Computed values

GdPt₅ intermetallic in P6/mmm was studied in PET-OMat-S (machine-learned potential), where its lowest zone-center optical phonon frequency (negative if imaginary) equals 22.23 cm^-1.

the indium aluminum phosphide InAl₂P₃ in Pmm2 ((010) in-plane biaxial strain of -3.6%) was studied in PBE, where its lowest zone-center optical phonon frequency (negative if imaginary) equals 59.51 cm^-1.

Within PBEsol, Cd₂SeTe in P3m1 ((0001) in-plane biaxial strain of +3%) is found to have a lowest zone-center optical phonon frequency (negative if imaginary) of 30.43 cm^-1.

the tin silicide SnSi₃ in P3̄m1 was studied in GFN1-xTB (tight binding), where its lowest zone-center optical phonon frequency (negative if imaginary) equals 34.89 cm^-1.

Within PBE, ScRuCd₂ intermetallic in Fm3̄m is found to have a lowest zone-center optical phonon frequency (negative if imaginary) of 102.9 cm^-1.

Within PBEsol, actinium dihydride in Fm3̄m (-0.75% [111] uniaxial strain) is found to have a lowest zone-center optical phonon frequency (negative if imaginary) of 816.7 cm^-1.

GeBi₃SbS₇ in P3m1 was studied in rVV10, where its lowest zone-center optical phonon frequency (negative if imaginary) equals -36.51 cm^-1.

Within rigid-ion Morse (force field), GeSiO₄ in Cmmm (+3% [010] uniaxial strain) is found to have a lowest zone-center optical phonon frequency (negative if imaginary) of 177.6 cm^-1.

Within PBEsol, wurtzite gallium nitride ((112̄0) in-plane biaxial strain of +2.4%) is found to have a lowest zone-center optical phonon frequency (negative if imaginary) of 135.5 cm^-1, a mean electronic dielectric constant ε∞ of 6.124 and a directionally averaged long-wavelength refractive index of 2.475. When unstrained GaN (P63mc) is measured, the refractive index is 2.33. When unstrained GaN (wurtzite, P63mc) is measured, the electronic permittivity is 5.4.

LiNO3 in R-3c was studied in PBE, where its lowest zone-center optical phonon frequency (negative if imaginary) equals 132.2 cm^-1.

Within PET-MAD-S 1.6 (machine-learned potential), In₃NP₂ in P3m1 is found to have a lowest zone-center optical phonon frequency (negative if imaginary) of 46.25 cm^-1.

the mercury zinc sulfide HgZnS₂ in P3m1 ((101̄0) in-plane biaxial strain of +0.5%) was studied in PBEsol, where its lowest zone-center optical phonon frequency (negative if imaginary) equals 38.67 cm^-1.